{"compound": "B1 zirconium(III) nitride", "system": "Fe-on-Zr substitution", "method": "RPBE", "remark": "not checked against measurements", "isotropic principal value of the elastic dipole (positive if it expands the crystal) [eV]": -4.5}
{"compound": "zinc blende ZnS", "space_group": "F-43m", "system": "Sn-on-Zn substitution, in its lowest form at each charge", "method": "DFT-r2SCAN", "remark": "not checked against measurements", "isotropic principal value of the elastic dipole (positive if it expands the crystal) (charge +1, Fermi level at the valence band top) [eV]": 9.6}
{"compound": "indium monophosphide", "system": "Bi-on-In substitution, in its lowest form at each charge", "method": "DFT-r2SCAN", "isotropic principal value of the elastic dipole (positive if it expands the crystal) (charge 0) [eV]": 6.5}
{"compound": "gallium monophosphide", "system": "Cr interstitial defect, in the lowest form on its migration path", "method": "DFT-PBEsol", "remark": "not checked against measurements", "isotropic principal value of the elastic dipole (positive if it expands the crystal) (charge +1, Fermi level at the valence band top) [eV]": 5.6}
{"compound": "cadmium(II) telluride", "system": "Y-on-Cd substitution, in its lowest form at each charge", "method": "DD-r²SCAN", "remark": "not checked against measurements", "isotropic principal value of the elastic dipole (positive if it expands the crystal) (charge +1, Fermi level at the valence band top) [eV]": 5.1}
{"compound": "cubic boron monoarsenide", "space_group": "F-43m", "system": "Ni-on-B substitution, in its lowest form at each charge", "method": "DFT-HSE06", "remark": "not checked against measurements", "isotropic principal value of the elastic dipole (positive if it expands the crystal) (charge 0) [eV]": 9.6}